BaSrNiF6 (space group P-31c) / r2SCAN+U (remark: has imaginary modes; without LO-TO splitting) / highest zone-center phonon: 436 cm-1
ordered Mg0.2Zn0.8Se (space group P3m1, #156) / DFT (r2SCAN) (remark: without LO-TO splitting) / highest zone-center phonon: 340 cm-1
PbTiO4 (space group I41md, #109) / DFT (r2SCAN) (remark: has imaginary modes; without LO-TO splitting) / highest zone-center phonon: 726 cm-1
ordered CdTe0.75Se0.25 (space group P-43m, #215) / r2SCAN+rVV10 (remark: without LO-TO splitting) / highest zone-center phonon: 168 cm-1
Y3AlO6 (space group R-3, #148) / DFT (r2SCAN) (remark: without LO-TO splitting) / highest zone-center phonon: 637 cm-1
TiIrZnAl (space group F-43m, #216) / DFT (r2SCAN) (remark: without LO-TO splitting) / highest zone-center phonon: 297 cm-1
Pb2P3O10 (space group Cm, #8) / DFT (r2SCAN) (remark: has imaginary modes; without LO-TO splitting) / highest zone-center phonon: 1144 cm-1
C10H14CdN4O4 (space group P-1) / r2SCAN+rVV10 (remark: without LO-TO splitting) / highest zone-center phonon: 3269 cm-1
ordered SrZr0.25Ti0.75O3 (space group Pmmm, #47) / DFT (r2SCAN) (remark: has imaginary modes; without LO-TO splitting) / highest zone-center phonon: 835 cm-1
BiMg2SbO6 (space group R3, #146) / DFT (r2SCAN) (remark: without LO-TO splitting) / highest zone-center phonon: 668 cm-1
γ-Na2UF6 / r2SCAN+U (remark: without LO-TO splitting) / highest zone-center phonon: 498 cm-1
Mn3(BO3)2 (space group Pnnm) / r2SCAN+U (remark: without LO-TO splitting) / highest zone-center phonon: 1276 cm-1
TeSe5 (space group C2, #5) / r2SCAN+rVV10 (remark: without LO-TO splitting) / highest zone-center phonon: 231 cm-1
SrMg2BiSb (space group P3m1) / r2SCAN+rVV10 (remark: without LO-TO splitting) / highest zone-center phonon: 242 cm-1
NaH2AsO4·H2O (space group P21/m, #11) / r2SCAN+rVV10 (remark: without LO-TO splitting) / highest zone-center phonon: 3529 cm-1
CuInZrSeS2 (space group Cmcm, #63) / DFT (r2SCAN) (remark: without LO-TO splitting) / highest zone-center phonon: 301 cm-1
Cu4(NH3)(CN2)2 (space group P63mc, #186) / DFT (r2SCAN) (remark: without LO-TO splitting) / highest zone-center phonon: 3463 cm-1
double perovskite LiSr2ReO6 (space group Fm-3m, #225) / DFT (r2SCAN) (remark: has imaginary modes; without LO-TO splitting) / highest zone-center phonon: 852 cm-1
HfP2S6 (space group Fdd2, #43) / r2SCAN+rVV10 (remark: without LO-TO splitting) / highest zone-center phonon: 620 cm-1
Cu2MoO5 (space group C2/m, #12) / DFT (r2SCAN) (remark: without LO-TO splitting) / highest zone-center phonon: 933 cm-1
BiSbSe3 (space group Pnma) / r2SCAN+rVV10 (remark: without LO-TO splitting) / highest zone-center phonon: 203 cm-1
arsenopyrite-type RuSbS / DFT (r2SCAN) (remark: without LO-TO splitting) / highest zone-center phonon: 409 cm-1
La3CoSiS7 (space group P63, #173) / DFT (r2SCAN) (remark: without LO-TO splitting) / highest zone-center phonon: 557 cm-1
YAsOSe2 (space group P4/nmm, #129) / r2SCAN+rVV10 (remark: has imaginary modes; without LO-TO splitting) / highest zone-center phonon: 546 cm-1
Na2MgAlF7 (space group Imma) / DFT (r2SCAN) (remark: without LO-TO splitting) / highest zone-center phonon: 656 cm-1
CuZnO(AsO4) (space group Pnnm) / DFT (r2SCAN) (remark: has imaginary modes; without LO-TO splitting) / highest zone-center phonon: 924 cm-1
Mn2CoGe (space group Imm2, #44) / DFT (r2SCAN) (remark: without LO-TO splitting) / highest zone-center phonon: 272 cm-1
NdZn5 (space group P6/mmm, #191) / DFT (r2SCAN) (remark: without LO-TO splitting) / highest zone-center phonon: 231 cm-1
CaNiPt3O8 (space group R-3m, #166) / r2SCAN+U (remark: without LO-TO splitting) / highest zone-center phonon: 593 cm-1
La7Ni3 (space group P63mc, #186) / DFT (r2SCAN) (remark: without LO-TO splitting) / highest zone-center phonon: 135 cm-1
BaFe3(PO4)3 (space group Imma, #74) / r2SCAN+U (remark: without LO-TO splitting) / highest zone-center phonon: 1098 cm-1
enargite-type Cu3PSe4 / DFT (r2SCAN) (remark: without LO-TO splitting) / highest zone-center phonon: 377 cm-1